Simulation summary

According to r2SCAN+rVV10//rev-vdW-DF2, dissociation of adsorbed Ir(cyclo[C(CH2CH2)CHCHCHCH]) into Ir* and cyclo[C(CH2CH2)CHCHCHCH]* on Ir(100) (remark: this method puts whole depositions too far uphill; an adsorbate's ring lies on the surface, and has nearly left its metal) has a reaction energy E_rxn, non-interacting separate adsorbates of 0.02 eV.
According to DD-PBE0 on HSE06 geometries, the Cr_i-Sn_Si complex in c-silicon (charge +1, spin 5/2, about C2v symmetry, nucleus: Si with 3 Si at 2.32 to 2.39 Å, 1 Cr at 2.51 Å and 1 Sn at 2.61 Å, 2.51 Å from the atom with the most spin, mean of 2 alike) has an atomic spin population (Voronoi partitioning) of 0.111 electrons.
According to r²SCAN, an O atom (bonded to 2 In and 2 Zn; 3.89 Å from the defect) at interstitial H (charge -1; as a hydroxyl; nearest metals In at 2.5 Å, In at 2.6 Å, In at 2.8 Å, In at 2.9 Å and In at 3.3 Å) in a-InZnO (In:Zn = 1:2) (remark: not checked against measurements; a learned potential made the glass; metals trap two of the electrons, and in HSE06 such forms are almost never as stable as charge +1; includes a lasting rearrangement of the glass; without the cell's charged background, about 0.2 eV higher per unit of positive charge; with the core hole its sign may differ) has an O 1s BE shift (initial state only) vs. mean O BE of the defect-free film of -0.11 eV and a change in the atom's initial-state O 1s binding energy on introducing the defect of 0.10 eV.
According to PBEsol on HSE06 geometries, the Sc_Hf-Mg_Hf complex in m-hafnium oxide (charge 0, spin 1/2, about C1 symmetry, nucleus: O with 1 O at 1.33 Å, 1 Sc at 2.28 Å, 1 Hf at 2.30 Å and 1 Mg at 2.44 Å, with the most spin) has an isotropic hyperfine interaction with the oxygen-17 nucleus of -22.4 MHz, a ¹⁷O anisotropic HFCC A_aniso (A∥ = A_iso + 2A_aniso) of -63.2 MHz and an atomic spin population (Voronoi partitioning) of 0.364 electrons.
According to harmonic transition-state theory on optB88-vdW//rev-vdW-DF2, the reaction Rh(C2H4)2(Cp)* → Rh(C2H4)2* + (Cp)* on Rh(100) (remark: the same calculation in rev-vdW-DF2 missed its lab check on barriers; the barrier may be too low, as DFT didn't follow the whole path) has a lg(k_rev/s⁻¹) at 300 °C, site-normalised, unit coverages of -0.3 and a log10 of the reaction probability per gas-surface collision at 300 °C of 0.0.
At the r²SCAN level, the Cl_C-Al_Si complex in 4H-silicon carbide in P6_3mc (4H polytype, charge 0, on the Si site with 4 C at 1.89 to 1.90 Å and the C site with 4 Si at 1.88 to 1.90 Å, atom: Al with 3 C at 1.91 Å and 1 Cl at 2.28 Å, part of the defect) shows an Al Bader charge q (ground state) of 2.29 e.
At the LAK with a full core hole on r2SCAN geometries level, a random O atom in a-GaZnO (Ga:Zn = 1:2) (free of defects) (remark: such values missed their lab check; a learned potential made the glass) shows a mean O K-edge leading-edge position at 0.25 Mb for the 11 sites with 1 Ga and 2 Zn in the first coordination shell (1 eV broadening, calibrated to the experimental ZnO peak position) of 532.12 eV, a mean O K-edge leading-edge position at 0.25 Mb for the 18 sites with 1 Ga and 3 Zn in the first coordination shell (1 eV broadening, calibrated to the experimental ZnO peak position) of 532.40 eV, a 6-site average of the K-shell photoabsorption threshold Eth of O in 4-fold Zn coordination (0.25 Mb crossing, 1 eV smearing, calibrated to the experimental ZnO peak position) of 532.02 eV, an O K-edge NEXAFS centroid position (528 to 548 eV, broadened by 1 eV, energy axis calibrated on the experimental ZnO peak, mean of 56 absorbing sites) of 538.61 eV, a center of gravity of the O K-edge absorption spectrum between 528 and 548 eV (broadened by 1 eV, calibrated against the measured peak of ZnO, lowest of 56 sites) of 538.19 eV and an O K-edge XANES centroid energy (max. of 56 sites, range 528–548 eV, broadening 1 eV, calibrated to the expt. ZnO peak) of 539.05 eV.
According to PBE0-D3(BJ)/SMD//B3LYP-D4, H3O⁺-assisted cleavage of the Si–Ge bond by HF in water for the Si(GeH3)2(OH)-GeH3 cluster model of SiGe (microsolvated by 3 additional H2O, c(preassociated etchant) = 1 mol/L, associative path) (remark: this method missed its lab check; in ωB97M-V/SMD it lies below a neighboring minimum, so is no barrier from that side) has a G_rel of the 3rd TS (2 H transfers, T = 25 °C, separated reactants as reference) of 83.6 kJ mol⁻¹.